According to DD-PBE0 on HSE06 geometries, a substitutional Co dopant (CoSi) in diamond cubic Si (charge -2, spin 3/2, about Td symmetry, nucleus: Si with 1 Co at 2.31 Å and 3 Si at 2.34 to 2.35 Å, 2.31 Å from the atom with the most spin, mean of 4 alike) (remark: sensitive to the k-mesh; rough, as it's sensitive to the k-mesh; the isotropic part lacks core polarization) has an isotropic ²⁹Si hyperfine coupling a of -11.0 MHz and an axial ²⁹Si hyperfine coupling b (A∥ = a + 2b) of -2.84 MHz. According to HSE06, Ag substituting for Si (AgSi) in α-quartz SiO₂ (P3₂21) (charge -2, spin 1/2, about C2 symmetry, nucleus: Si with 4 O at 1.59 to 1.62 Å, 6.23 Å from the atom with the most spin, mean of 2 alike) (remark: the isotropic part lacks core polarization) has an isotropic ²⁹Si hyperfine coupling a of -0.83 MHz and an axial ²⁹Si hyperfine coupling b (A∥ = a + 2b) of -0.13 MHz. According to r²SCAN on HSE06 geometries, P substituting for Si (PSi) in HfSiO₄ (I4₁/amd) (charge 0, spin 1/2, about C2 symmetry, nucleus: Si with 4 O at 1.62 to 1.63 Å, 5.5 Å from the atom with the most spin, mean of 2 alike) (remark: this charge is never the stable one; the isotropic part lacks core polarization) has an isotropic ²⁹Si hyperfine coupling a of -1.69 MHz and an axial ²⁹Si hyperfine coupling b (A∥ = a + 2b) of -0.21 MHz. At the HSE06 level, a Si-on-C antisite defect (SiC) in 4H-SiC (4H polytype, charge +1, spin 1/2, on the quasi-cubic site of C, about C1 symmetry, nucleus: Si with 3 C at 1.85 to 1.87 Å and 1 Si at 2.22 Å, 2.22 Å from the atom with the most spin) (remark: the isotropic part lacks core polarization) shows an isotropic ²⁹Si hyperfine coupling a of -2.54 MHz and an axial ²⁹Si hyperfine coupling b (A∥ = a + 2b) of -18.9 MHz. According to DD-PBE0 on HSE06 geometries, a F interstitial defect (Fᵢ) in zinc-blende SiGe (an ordered alloy, charge 0, spin 1/2, about Cs symmetry, nucleus: Si with 4 Ge at 2.38 to 2.40 Å, 5.51 Å from the atom with the most spin) (remark: this charge is never the stable one; the isotropic part lacks core polarization) has an isotropic ²⁹Si hyperfine coupling a of -31.9 MHz and an axial ²⁹Si hyperfine coupling b (A∥ = a + 2b) of -2.47 MHz. At the DD-PBE0 on HSE06 geometries level, B substituting for Si (BSi) in β-Si₃N₄ (charge 0, spin 1/2, about Cs symmetry, nucleus: Si with 4 N at 1.73 to 1.74 Å, 3.41 Å from the atom with the most spin, mean of 4 alike) (remark: the isotropic part lacks core polarization) shows an isotropic ²⁹Si hyperfine coupling a of 3.73 MHz and an axial ²⁹Si hyperfine coupling b (A∥ = a + 2b) of -0.48 MHz. At the HSE06 level, Si on Hf's site in monoclinic HfO2 (P21/c) (charge +1, spin 1/2, about C1 symmetry, nucleus: Si with 5 O at 1.71 to 1.88 Å, part of the defect, 2.76 Å from the atom with the most spin) (remark: the isotropic part lacks core polarization) shows an isotropic ²⁹Si hyperfine coupling a of 15.9 MHz and an axial ²⁹Si hyperfine coupling b (A∥ = a + 2b) of -0.49 MHz. At the PBEsol on HSE06 geometries level, the complex formed by a vacancy on the N sublattice and a H interstitial defect (V_N–Hᵢ) in sinoite (Si₂N₂O) (charge +1, spin 1/2, about C1 symmetry, nucleus: Si with 1 O at 1.66 Å and 3 N at 1.71 to 1.72 Å, 3.1 Å from the atom with the most spin) (remark: this charge is never the stable one; the isotropic part lacks core polarization) shows an isotropic ²⁹Si hyperfine coupling a of -16.5 MHz and an axial ²⁹Si hyperfine coupling b (A∥ = a + 2b) of -1.42 MHz.